Calculations on β-Si$_3$N$_4$(10$\bar{1}$0) with 4.5 NH$_2$ and 4.5 NH per nm², after adsorbing 6.0 HCl per nm² (1.32 nm² cell) with rev-vdW-DF2//r2SCAN+rVV10 yield a vacuum level shift relative to the unmodified surface, referenced to the electrostatic potential deep in the slab of 1.10 eV.